Ba2OSe (space group No. 129) / r²SCAN+rVV10 / Ba 5p PDOS per atom integrated over occupied states: 5.9 / mean energy of the filled barium 5p states measured from the valence band edge: -11.51 eV / O 2p PDOS per atom integrated over occupied states: 5.4 / mean energy of the filled oxygen 2p states measured from the valence band edge: -1.30 eV / Se 4p PDOS per atom integrated over occupied states: 5.4 / mean energy of the filled selenium 4p states measured from the valence band edge: -0.73 eV